DFT results

V_O defect in amorphous In-Zn oxide, In/Zn = 1/2, 23 sampled electron trap sites, EF at the CBM; HSE06 (relaxed in HSE06) (remark: a learned potential made the glass; not checked against measurements); proportion of sites with a stable charge of 0 17 %